Computed values

Q: What does r²SCAN give for Sc$_2$ZrB$_4$H$_2$ (R$\bar{3}$m, no. 166)?
A: The density is 4.31 g/cm³, the energy above competing phases is 54 meV/atom, the cohesive energy is 5.66 eV/atom and the states at Fermi level is 0.31 per eV per atom.

In experiments on WBe2 (P63/mmc), the density is 10.744 g/cm³ (X-ray density).
Task: estimate the PBEsol result for WBe2 (Fd-3m).
Answer: density 10.88 g/cm³ and states at Fermi level 0.11 per eV per atom

Q: What does r²SCAN+rVV10 give for Au3AsSe3 (R3c)?
A: The density is 9.19 g/cm³, the energy above competing phases is 41 meV/atom and the cohesive energy is 3.27 eV/atom.

Q: What does r²SCAN+rVV10 give for the strontium bismuth antimonide Sr$_2$Bi$_3$Sb$_3$ (P4mm, no. 99)?
A: The density is 8.03 g/cm³, the energy above competing phases is 121 meV/atom, the cohesive energy is 2.97 eV/atom and the states at Fermi level is 0.43 per eV per atom.

Q: What does r²SCAN give for Li$_2$Mg$_2$In intermetallic (I4/m, no. 87)?
A: The density is 3.00 g/cm³, the energy above competing phases is 36 meV/atom and the states at Fermi level is 0.27 per eV per atom.

Q: What does r²SCAN+rVV10 give for the potassium thorium antimonide K$_2$ThSb$_2$ (P$\bar{3}$m1, no. 164)?
A: The density is 4.96 g/cm³, the energy above competing phases is 86 meV/atom and the cohesive energy is 3.49 eV/atom.

Q: What does r²SCAN give for sodium zinc antimonide (P4/nmm, no. 129)?
A: The density is 4.80 g/cm³, the energy above competing phases is 9 meV/atom, the cohesive energy is 2.11 eV/atom and the states at Fermi level is 0.08 per eV per atom.

Q: What does r²SCAN give for the sodium aluminum sulfide NaAlS$_2$ (I$\bar{4}$m2, no. 119)?
A: The density is 2.33 g/cm³ and the cohesive energy is 3.99 eV/atom.

Q: What does r²SCAN+rVV10 give for the scandium chromium carbide ScCrC$_2$ (P6$_3$/mmc, no. 194)?
A: The density is 4.86 g/cm³, the energy above competing phases is -8 meV/atom, the cohesive energy is 6.26 eV/atom and the states at Fermi level is 0.36 per eV per atom.

Task: estimate the PBE result for Pd$_6$BTe$_2$ (P$\bar{6}$2m, no. 189).
Answer: density 10.21 g/cm³, energy above competing phases 91 meV/atom, cohesive energy 3.91 eV/atom and states at Fermi level 0.34 per eV per atom

Q: What does r²SCAN give for Ni$_6$Si$_2$B (P$\bar{6}$2m, no. 189)?
A: The density is 7.73 g/cm³, the energy above competing phases is -16 meV/atom, the cohesive energy is 5.29 eV/atom and the states at Fermi level is 0.41 per eV per atom.

Task: estimate the r²SCAN result for the tantalum ruthenium platinum silicide TaRuPt$_4$Si (P4/mmm, no. 123).
Answer: density 16.96 g/cm³, energy above competing phases -29 meV/atom, cohesive energy 6.68 eV/atom and states at Fermi level 0.50 per eV per atom

Q: What does r²SCAN give for rhodium monotelluride (Fm$\bar{3}$m, no. 225)?
A: The density is 9.47 g/cm³, the cohesive energy is 3.96 eV/atom and the states at Fermi level is 0.83 per eV per atom.

Task: estimate the r²SCAN result for NaBCl4 (I-4).
Answer: density 1.94 g/cm³, energy above competing phases 29 meV/atom and cohesive energy 3.50 eV/atom

Q: What does r²SCAN+rVV10 give for NbMoO$_5$(ClO$_2$) (P1, no. 1)?
A: The density is 3.86 g/cm³ and the cohesive energy is 5.15 eV/atom.

Task: estimate the r²SCAN result for CsHgAs (C2/m).
Answer: density 5.98 g/cm³, energy above competing phases 99 meV/atom and cohesive energy 1.70 eV/atom

Task: estimate the r²SCAN result for PdBeSi (F-43m).
Answer: density 5.61 g/cm³, energy above competing phases 195 meV/atom, cohesive energy 4.39 eV/atom and states at Fermi level 0.35 per eV per atom

Task: estimate the r²SCAN result for Ruddlesden–Popper La$_2$Ag$_2$Ti$_3$O$_{10}$.
Answer: density 6.24 g/cm³, energy above competing phases 38 meV/atom and cohesive energy 6.23 eV/atom

Q: What does r²SCAN give for CaRh2Si2 (I4/mmm)?
A: The density is 6.04 g/cm³, the energy above competing phases is -115 meV/atom, the cohesive energy is 5.51 eV/atom and the states at Fermi level is 0.28 per eV per atom.

Task: estimate the r²SCAN result for Nb$_2$Pd intermetallic (I4/mmm, no. 139).
Answer: density 9.39 g/cm³, energy above competing phases 234 meV/atom, cohesive energy 5.67 eV/atom and states at Fermi level 1.36 per eV per atom

Q: What does r²SCAN+rVV10 give for BST 50/50 (Cm, no. 8)?
A: The density is 5.62 g/cm³, the energy above competing phases is 2 meV/atom and the cohesive energy is 6.62 eV/atom.

Q: What does r²SCAN give for tellurium disulfide (C2, no. 5)?
A: The density is 3.60 g/cm³, the energy above competing phases is 59 meV/atom and the cohesive energy is 2.67 eV/atom.

Q: What does r²SCAN+rVV10 give for PbBi$_2$Po$_4$ (R$\bar{3}$m, no. 166)?
A: The density is 9.31 g/cm³ and the cohesive energy is 2.77 eV/atom.

Task: estimate the r²SCAN+D4 result for Si$_6$IBr$_2$ (C2/m, no. 12).
Answer: density 3.29 g/cm³ and energy above competing phases 55 meV/atom

Experiment gives LiGaS2 (Pna21) a density of 2.94 g/cm³ (calculated X-ray density).
Task: estimate the r²SCAN+rVV10 result for lithium gallium sulfide (I$\bar{4}$2d, no. 122).
Answer: density 2.97 g/cm³, energy above competing phases -97 meV/atom and cohesive energy 3.89 eV/atom

Q: What does PBE give for the protactinium platinum phosphide PaPtP (P6$_3$/mmc, no. 194)?
A: The density is 13.16 g/cm³, the energy above competing phases is 36 meV/atom, the cohesive energy is 6.43 eV/atom and the states at Fermi level is 0.86 per eV per atom.

Q: What does r²SCAN give for HfTaB$_2$P (P3m1, no. 156)?
A: The density is 11.20 g/cm³, the energy above competing phases is 57 meV/atom and the states at Fermi level is 0.13 per eV per atom.

Q: What does r²SCAN+rVV10 give for the thallium zirconium sulfide Tl$_4$ZrS$_4$ (P2$_1$/c, no. 14)?
A: The density is 6.65 g/cm³, the energy above competing phases is 80 meV/atom and the cohesive energy is 3.95 eV/atom.

Q: What does r²SCAN give for Lu$_2$O(CO$_3$)$_2$ (P4$_2$/m, no. 84)?
A: The density is 5.06 g/cm³, the energy above competing phases is 76 meV/atom and the cohesive energy is 6.51 eV/atom.

Q: What does r²SCAN+rVV10 give for As2Te2S (P21/c)?
A: The density is 5.14 g/cm³, the energy above competing phases is 14 meV/atom and the cohesive energy is 2.90 eV/atom.

Q: What does r²SCAN give for G-phase Sc$_6$Ni$_7$Al$_{16}$?
A: The density is 4.24 g/cm³, the energy above competing phases is 12 meV/atom, the cohesive energy is 4.58 eV/atom and the states at Fermi level is 0.55 per eV per atom.

Task: estimate the PBE result for MgHg2Se2S (Cmc21).
Answer: density 6.09 g/cm³, energy above competing phases 61 meV/atom and cohesive energy 2.26 eV/atom